| Compound | Case | Theory | Remark | out-of-plane IR intensity per cell [km/mol] |
|---|---|---|---|---|
| hydroxylated (101) face of α-cristobalite SiO$_2$ with 4.9 OH nm⁻² present as single silanols | band of the symmetric Mo-Cl stretch of Cl bonded to Mo (mixed with the skeletal bend at Mo bonded to two Cl, N and two O; one mode per cell) at the reacting site after the step O-MoOCl3* + NH3 → O-MoOCl2(NH2)* + HCl (earlier: MoOCl4 binds at O-H and loses Cl as HCl), 1.6 nm² per periodic cell | rev-vdW-DF2 | not checked against measurements; the product may have lower forms; less sure, as it couples to atoms that were held | 0.8 |